First-principles data

Formula & Case & Theory & Remark & Result \\
\hline
(110)-oriented Si with an otherwise H-saturated surface & reaction Ga(CH3)2* + H* → GaCH3* + CH4(g) (elimination from an adsorbed fragment; the group's CH3 leaves with the other site's H, and its Ga atom bonds to that site) at two bonded surface atoms (Si-Ga(CH3)2 and Si-H), simulation cell of area 1.25 nm² & rev-vdW-DF2//r2SCAN+rVV10 & not checked against measurements & activation energy 1.93 eV; transition-state energy relative to the adsorbed products 1.15 eV \\
F-terminated Ge(110) (one F per surface Ge atom) & etch step (*Ge)GeF3 + *Ge-F → *Ge + *Ge + GeF4(g) (GeF4 leaving, with a neighbour's F; once the site has reacted with 2 F2), in-plane cell area of 1.36 nm² & HSE06-D3(BJ)//r2SCAN+rVV10 & r2SCAN+rVV10 missed its lab check on barriers & activation energy 1.09 eV \\
β-Si3N4(0001) functionalized with 6.0 NH2 and 6.0 NH per square nanometer & reaction N-H* + SiH3(NsBu2) → N-SiH3* + HNsBu2 (first ligand exchange; NsBu2 = di-sec-butylamido), simulation cell of area 1.50 nm² & rev-vdW-DF2//r2SCAN+rVV10 & r2SCAN+rVV10 missed its lab check on barriers & Ea (from the adsorbed state) 1.31 eV; relative energy of the TS (separated reactants = 0) 0.78 eV; transition-state energy relative to the adsorbed products 1.35 eV; maximum rise in energy from any state to a later one on the full reaction and desorption profile 1.31 eV \\
α-cristobalite SiO2(101) at a hydroxyl coverage of 4.9 nm⁻² (one OH per silanol Si) & reaction O-H* + TiCp(OMe)3 → O-Ti(C5H5)(OMe)2* + MeOH (first ligand exchange), simulation cell of area 1.63 nm² & HSE06-D3(BJ)//r2SCAN+rVV10 & r2SCAN+rVV10 missed its lab check on barriers & Ea (from the adsorbed state) 0.59 eV; relative energy of the TS (separated reactants = 0) -0.80 eV; transition-state energy relative to the adsorbed products 0.74 eV; maximum rise in energy from any state to a later one on the full reaction and desorption profile 0.61 eV \\
4H-SiC(000-1), with one H on each top C atom & etch step (*Si)3CH + NF2(g) → (*Si)3C• + NHF2(g) (NF2• taking H), 0.98 nm² cell & r2SCAN+rVV10 & this method missed its lab check on barriers; on the hexagonally stacked one of this polytype's two terraces; semilocal DFT tends to lower or remove radicals' barriers & energy barrier from the adsorbed reactants to the transition state 0.77 eV; relative TS energy (separated reactants = 0) 0.64 eV; largest forward energy span between any two states of the reaction profile, including desorption 1.27 eV \\
GeSe2 (amorphous) & reaction Ge-Se + NH3 → Ge-NH2 + H-Se of one molecule with one Ge-Se bond, via the lowest-energy TS located among the bonds studied & PBE0-D3(BJ) on r2SCAN+rVV10 geometries & barely checked against measurements; a learned potential made the glass; probably about 0.2 eV too low, to judge by coupled cluster on molecules; a higher saddle may lie on the way & barrier to reaction from the molecule's energetically most favourable state beside the bond 0.77 eV \\
bare m-ZrO2(001) & etch step *ZrBr2 + HBr(g) → *ZrBr2-Br + H (on 1 O), where Br is shared with Zr (HBr splitting its H-Br bond; once the site has reacted with 2 HBr), in-plane cell area of 1.07 nm² & RPBE//r2SCAN+rVV10 & not checked against measurements; a barrierless path may exist; the molecule first splits at other atoms; the saddle may be that of another motion; the surface is metastable, as it has a lower form & energy barrier from the adsorbed reactants to the transition state 1.02 eV; relative TS energy (separated reactants = 0) 1.19 eV; overall barrier height (largest energy of any state relative to any preceding state) 1.19 eV \\
hydroxylated bixbyite In2O3(111), with 3.4 bridging OH per nm² & reaction O-H* + InMe2(OiPr) → O-InMe(OiPr)* + CH4 (first ligand exchange), 1.78 nm² cell & RPBE//r2SCAN+rVV10 & r2SCAN+rVV10 missed its lab check on barriers & activation barrier from the adsorbed state 1.29 eV; saddle-point energy relative to the separated reactants 0.71 eV; barrier for the back reaction of the adsorbed products 1.44 eV \\
2×1-reconstructed Si0.5Ge0.5(100) surface, one Cl per dimer atom & etch step (*Ge)SiCl3 + Cl(g) → *Ge• + SiCl4(g) (Cl• breaking the last Si-Ge back bond, from the Si side; once the site has reacted with 2 Cl2), at a site where one Si atom starts bonded to Cl at 2.07, Cl at 2.07, Cl at 2.09, Cl at 2.68, Ge at 2.55 Å, 1.22 nm² cell & rev-vdW-DF2//r2SCAN+rVV10 & r2SCAN+rVV10 missed its lab check on barriers; includes the strain of a crowded layer; one random arrangement of the alloy; semilocal DFT tends to lower or remove radicals' barriers & intrinsic activation energy (relative to the adsorbed reactant) 0.33 eV \\
hydroxylated β-Ga2O3(010), with 5.8 terminal OH and 5.8 bridging OH per nm² & reaction O-H* + SiCl4 → O-SiCl3* + HCl (first ligand exchange), simulation cell of area 1.37 nm² & r2SCAN+rVV10 & this method missed its lab check on barriers; a higher saddle may lie on the way; other bonds change too & Ea (from the adsorbed state) 0.84 eV; maximum rise in energy from any state to a later one on the full reaction and desorption profile 0.84 eV \\
bare WZ ZnO (10-10) surface & etch step (*Cl)2(*O)2(*OH)Zn → the surface without it + ZnCl2(g) (ZnCl2 leaving; once the site has reacted with 2 HCl), in-plane cell area of 1.34 nm² & rev-vdW-DF2//r2SCAN+rVV10 & not checked against measurements; a higher saddle may lie on the way; the products lie above the transition state; the saddle covers only part of the step; the saddle may be that of another motion & activation energy 1.05 eV; largest forward energy span between any two states of the reaction profile, including desorption 2.77 eV \\
adsorbate-free InSb(110) & reaction H2O(g) → OH* + H* (dissociative adsorption; OH goes to the In atom and H to the Sb atom) at two bonded surface atoms (bare In and bare Sb), surface supercell of 1.80 nm² & r2SCAN+rVV10 & this method missed its lab check on barriers & activation barrier from the adsorbed state 1.64 eV; saddle-point energy relative to the separated reactants 0.88 eV; reverse barrier 0.50 eV \\
amorphous ZnSnO3 & reaction Zn-O + H2 → Zn-H + H-O of one molecule with one Zn-O bond, at one 2.07 Å bond picked for a low transition state, with the attacked Zn bonded to 4 O, and the leaving O to 3 Zn and 1 Sn at angles of 97°, 111° and 125° to the bond & rev-vdW-DF2 on r2SCAN+rVV10 geometries & barely checked against measurements; a learned potential made the glass; other bonds change too; probably about 0.2 eV too low, to judge by coupled cluster on molecules; the search is unsure in glasses with a metal; reducing the cations instead may be far more favourable & barrier to reaction from the molecule's energetically most favourable state beside the bond 0.31 eV \\
hydroxylated (0001) surface of α-Al2O3 with a bridging OH density of 15.3 nm⁻² & reaction Co(CO)3(NO) → Co(CO)2(NO)* + CO (neutral ligand's displacement), surface supercell of 1.37 nm² & HSE06-D3(BJ)//r2SCAN+rVV10 & not checked against measurements; its electronic state is in doubt & activation barrier from the adsorbed state 1.30 eV; saddle-point energy relative to the separated reactants 0.74 eV; barrier for the back reaction of the adsorbed products 0.72 eV; maximum uphill energy along the full pathway through desorption, from any state to any later one 1.30 eV \\
clean AlN(10-10) slab & reaction NH2N(CH3)2(g) → NH2* + N(CH3)2* (dissociative adsorption; NH2 goes to the N atom and N(CH3)2 to the Al atom) at two top atoms that face each other across a trough (bare Al and bare N), simulation cell of area 1.23 nm² & HSE06-D3(BJ)//r2SCAN+rVV10 & r2SCAN+rVV10 missed its lab check on barriers & Ea (from the adsorbed state) 2.94 eV; relative energy of the TS (separated reactants = 0) 0.12 eV; reverse barrier 1.29 eV \\
diamond(100)-(2×1) surface whose dimer atoms each carry one H & etch step (*C)2(*CH)CH + Cl(g) → (*C)2(*CH)C• + HCl(g) (Cl• taking H), cell area 1.01 nm² & HSE06-D3(BJ)//r2SCAN+rVV10 with a ωB97M-V cluster correction & r2SCAN+rVV10 missed its lab check on barriers; no saddle was found; semilocal DFT tends to lower or remove radicals' barriers; the gas has taken charge in one state, which semilocal DFT tends to put too low & intrinsic activation energy (relative to the adsorbed reactant) 0.70 eV \\